DFT results

Compound  Space group  Method  Result  experimental value
RbNbS₂  R3m, no. 160  r2SCAN meta-GGA  crystallographic density D_x 4.75 g/cm3; energy above the convex hull of competing phases 57 meV per atom; E_coh 4.61 eV per atom  -
Ca₂PdH₅  Cmmm, no. 65  r²SCAN+rVV10  crystallographic density D_x 3.67 g/cm3; energy above the convex hull of competing phases 19 meV per atom; E_coh 3.18 eV per atom; DOS(E_F) 0.08 per eV per atom  -
NaBaBiF6  P3  r2SCAN meta-GGA  crystallographic density D_x 5.87 g/cm3; energy above the convex hull of competing phases 22 meV per atom; E_coh 4.41 eV per atom  -
CaIrH₃  Pm-3m, no. 221  r2SCAN meta-GGA  crystallographic density D_x 8.00 g/cm3; energy above the convex hull of competing phases 85 meV per atom; E_coh 3.80 eV per atom; DOS(E_F) 0.15 per eV per atom  -
Li₂AuTe  Fm-3m, no. 225  DFT (PBEsol)  crystallographic density D_x 7.97 g/cm3; DOS(E_F) 0.26 per eV per atom  -
Cs₂TeSeS  Cc, no. 9  r²SCAN+rVV10  crystallographic density D_x 4.52 g/cm3; energy above the convex hull of competing phases 3 meV per atom; E_coh 3.01 eV per atom  -
B₂P₂O₇F₂  P1, no. 1  r2SCAN meta-GGA  crystallographic density D_x 2.58 g/cm3; E_coh 5.67 eV per atom  -
Fe6SnGe  P4/mmm  r2SCAN meta-GGA  crystallographic density D_x 8.30 g/cm3; energy above the convex hull of competing phases 68 meV per atom; E_coh 4.37 eV per atom; DOS(E_F) 0.37 per eV per atom  -
CaMg₄Sb₂Te₂  R-3m, no. 166  optB86b-vdW  crystallographic density D_x 4.28 g/cm3; energy above the convex hull of competing phases 34 meV per atom  -
MgF2  I41/amd  r2SCAN meta-GGA  crystallographic density D_x 2.88 g/cm3; energy above the convex hull of competing phases 41 meV per atom; E_coh 4.95 eV per atom  MgF2 (P42/mnm): cohesive energy 352 kcal/mol; MgF2 (sellaite, P42/mnm): density 3.15 g/cm³ (given as specific gravity)
B2 PdBe  Pm-3m  r²SCAN+rVV10  crystallographic density D_x 8.69 g/cm3; energy above the convex hull of competing phases -43 meV per atom; E_coh 4.74 eV per atom; DOS(E_F) 0.46 per eV per atom  density 8.54 g/cm³ (X-ray density)
Zn2(HPO3)2·5H2O  P-1  r2SCAN meta-GGA  crystallographic density D_x 2.38 g/cm3; energy above the convex hull of competing phases 9 meV per atom; E_coh 3.91 eV per atom  -
Cs₂TlAsO₃  R3m, no. 160  r2SCAN meta-GGA  crystallographic density D_x 5.52 g/cm3; energy above the convex hull of competing phases 42 meV per atom; E_coh 3.59 eV per atom  -
CsHgScSe₃  Pnma, no. 62  r²SCAN+rVV10  crystallographic density D_x 5.72 g/cm3; energy above the convex hull of competing phases 51 meV per atom; E_coh 3.61 eV per atom  -
Ca₂La₃Ge₃  P6₃/mcm, no. 193  r2SCAN meta-GGA  crystallographic density D_x 5.05 g/cm3; DOS(E_F) 0.15 per eV per atom  -
Ca₄MgSi₂N₆  C2/m, no. 12  r2SCAN meta-GGA  crystallographic density D_x 3.07 g/cm3; E_coh 5.03 eV per atom  -
NaYCl₄  P-1, no. 2  r²SCAN+rVV10  crystallographic density D_x 2.88 g/cm3; energy above the convex hull of competing phases -4 meV per atom; E_coh 4.31 eV per atom  -
LuRu₂Ge₂  I4/mmm, no. 139  r2SCAN meta-GGA  crystallographic density D_x 10.06 g/cm3; energy above the convex hull of competing phases -34 meV per atom; E_coh 5.57 eV per atom; DOS(E_F) 0.43 per eV per atom  -
Ba₂HfTe₂Se₂  Pbam, no. 55  r²SCAN+rVV10  crystallographic density D_x 6.05 g/cm3; energy above the convex hull of competing phases 59 meV per atom; E_coh 4.91 eV per atom  -
high-temperature cubic KClO₄  -  r²SCAN+rVV10  crystallographic density D_x 2.30 g/cm3; energy above the convex hull of competing phases 76 meV per atom; E_coh 3.00 eV per atom  density 2.177 g/cm³ (cubic, 613 K, X-ray density, X-ray powder diffraction)
NbSbHS₂  P-6m2, no. 187  vdW-DF-cx  crystallographic density D_x 5.03 g/cm3; energy above the convex hull of competing phases 161 meV per atom; DOS(E_F) 0.25 per eV per atom  -
IrPS  P213  r2SCAN meta-GGA  crystallographic density D_x 9.31 g/cm3; energy above the convex hull of competing phases 14 meV per atom; E_coh 5.36 eV per atom  IrPS (pyrite type): density 9.4 g/cm³ (298 K, X-ray density)
CaGa  Pm-3m, no. 221  r2SCAN meta-GGA  crystallographic density D_x 3.75 g/cm3; energy above the convex hull of competing phases 59 meV per atom; E_coh 2.94 eV per atom; DOS(E_F) 0.43 per eV per atom  -
HfRuSi  P-62m, no. 189  r2SCAN meta-GGA  crystallographic density D_x 10.98 g/cm3; energy above the convex hull of competing phases 12 meV per atom; E_coh 6.76 eV per atom; DOS(E_F) 0.38 per eV per atom  -